Simulation summary

## TaCrPd6 (space group P4/mmm, tetragonal)
r²SCAN results
5d orbital population per Ta atom (occupied states): 3.6
centroid of the occupied Ta 5d PDOS (E_F = 0): -3.46 eV
3d orbital population per Cr atom (occupied states): 4.8
centroid of the occupied Cr 3d PDOS (E_F = 0): -1.42 eV
4d orbital population per Pd atom (occupied states): 9.3
centroid of the occupied Pd 4d PDOS (E_F = 0): -3.12 eV

## C8H14CdCl2N6O2 (space group P-1, triclinic)
r2SCAN+rVV10 results
2p orbital population per N atom (occupied states): 3.7
VBM-referenced center of mass of the occupied N 2p partial DOS: -4.67 eV
1s orbital population per H atom (occupied states): 0.6
VBM-referenced center of mass of the occupied H 1s partial DOS: -5.62 eV
3p orbital population per Cl atom (occupied states): 5.7
VBM-referenced center of mass of the occupied Cl 3p partial DOS: -1.10 eV

## HfTiTaNb (space group P4mm, tetragonal)
r²SCAN results
5d orbital population per Hf atom (occupied states): 3.0
centroid of the occupied Hf 5d PDOS (E_F = 0): -1.52 eV
3d orbital population per Ti atom (occupied states): 2.8
centroid of the occupied Ti 3d PDOS (E_F = 0): -1.15 eV
5d orbital population per Ta atom (occupied states): 4.0
centroid of the occupied Ta 5d PDOS (E_F = 0): -1.69 eV

## Cd3ZnS4 (space group P-43m, cubic)
r²SCAN results
4d orbital population per Cd atom (occupied states): 10
VBM-referenced center of mass of the occupied Cd 4d partial DOS: -7.58 eV
3d orbital population per Zn atom (occupied states): 10
VBM-referenced center of mass of the occupied Zn 3d partial DOS: -5.92 eV
3p orbital population per S atom (occupied states): 5.2
VBM-referenced center of mass of the occupied S 3p partial DOS: -2.09 eV

## CaZn2Al2 (space group I4/mmm, tetragonal)
r²SCAN results
3d orbital population per Zn atom (occupied states): 9.9
centroid of the occupied Zn 3d PDOS (E_F = 0): -7.56 eV
3p orbital population per Al atom (occupied states): 2.9
centroid of the occupied Al 3p PDOS (E_F = 0): -3.01 eV

## Heusler Ru2TaAl (space group Fm-3m)
r²SCAN results
4d orbital population per Ru atom (occupied states): 7.4
centroid of the occupied Ru 4d PDOS (E_F = 0): -3.12 eV
5d orbital population per Ta atom (occupied states): 3.7
centroid of the occupied Ta 5d PDOS (E_F = 0): -3.67 eV
3p orbital population per Al atom (occupied states): 2.2
centroid of the occupied Al 3p PDOS (E_F = 0): -4.00 eV

## SrRh2Ga5 (space group Immm, orthorhombic)
r²SCAN results
4d orbital population per Rh atom (occupied states): 8.4
centroid of the occupied Rh 4d PDOS (E_F = 0): -2.77 eV
4s orbital population per Ga atom (occupied states): 1.1
centroid of the occupied Ga 4s PDOS (E_F = 0): -6.44 eV
4p orbital population per Ga atom (occupied states): 2.1
centroid of the occupied Ga 4p PDOS (E_F = 0): -3.35 eV

## Zr6CoZn5 (space group Immm)
r²SCAN results
4d orbital population per Zr atom (occupied states): 3.5
centroid of the occupied Zr 4d PDOS (E_F = 0): -1.64 eV
3d orbital population per Co atom (occupied states): 7.7
centroid of the occupied Co 3d PDOS (E_F = 0): -2.32 eV
3d orbital population per Zn atom (occupied states): 9.9
centroid of the occupied Zn 3d PDOS (E_F = 0): -7.18 eV

## CaSb2P (space group P4mm)
r2SCAN+rVV10 results
5s orbital population per Sb atom (occupied states): 1.7
centroid of the occupied Sb 5s PDOS (E_F = 0): -9.22 eV
5p orbital population per Sb atom (occupied states): 3.3
3p orbital population per P atom (occupied states): 4.3
centroid of the occupied P 3p PDOS (E_F = 0): -1.82 eV

## In6GaSn2 (space group C2/m, monoclinic)
r²SCAN results
5s orbital population per In atom (occupied states): 1.3
centroid of the occupied In 5s PDOS (E_F = 0): -4.62 eV
5p orbital population per In atom (occupied states): 1.7
centroid of the occupied In 5p PDOS (E_F = 0): -3.69 eV
4s orbital population per Ga atom (occupied states): 1.4
centroid of the occupied Ga 4s PDOS (E_F = 0): -5.12 eV

## Sc8As3Se4S (space group R-3m, rhombohedral)
r²SCAN results
3d orbital population per Sc atom (occupied states): 1.9
centroid of the occupied Sc 3d PDOS (E_F = 0): -3.30 eV
4s orbital population per As atom (occupied states): 1.6
centroid of the occupied As 4s PDOS (E_F = 0): -11.78 eV
4p orbital population per As atom (occupied states): 4.1
centroid of the occupied As 4p PDOS (E_F = 0): -3.60 eV

## MgNi2AsO6 (space group P1)
r2SCAN+U results
2p orbital population per O atom (occupied states): 5.1
VBM-referenced center of mass of the occupied O 2p partial DOS: -3.44 eV

## Ni3AuN (space group Pmmm, orthorhombic)
r²SCAN results
3d orbital population per Ni atom (occupied states): 8.7
centroid of the occupied Ni 3d PDOS (E_F = 0): -1.83 eV
5d orbital population per Au atom (occupied states): 9.7
centroid of the occupied Au 5d PDOS (E_F = 0): -4.56 eV
2p orbital population per N atom (occupied states): 4.2
centroid of the occupied N 2p PDOS (E_F = 0): -6.85 eV

## Na2SrTa2O7 (space group I4/mmm, tetragonal)
r²SCAN results
5d orbital population per Ta atom (occupied states): 2.4
VBM-referenced center of mass of the occupied Ta 5d partial DOS: -3.79 eV
2p orbital population per O atom (occupied states): 5.0
VBM-referenced center of mass of the occupied O 2p partial DOS: -2.28 eV

## RbKRu2S4 (space group C2, monoclinic)
r2SCAN+rVV10 results
4p orbital population per Rb atom (occupied states): 6.0
VBM-referenced center of mass of the occupied Rb 4p partial DOS: -11.37 eV
3p orbital population per K atom (occupied states): 6.0
VBM-referenced center of mass of the occupied K 3p partial DOS: -14.49 eV
4d orbital population per Ru atom (occupied states): 6.9
VBM-referenced center of mass of the occupied Ru 4d partial DOS: -3.42 eV

## AgPd(SO4)2 (space group C2/m, monoclinic)
r²SCAN results
4d orbital population per Ag atom (occupied states): 9.8
VBM-referenced center of mass of the occupied Ag 4d partial DOS: -1.20 eV
4d orbital population per Pd atom (occupied states): 8.2
VBM-referenced center of mass of the occupied Pd 4d partial DOS: -3.02 eV
3p orbital population per S atom (occupied states): 1.2
VBM-referenced center of mass of the occupied S 3p partial DOS: -7.24 eV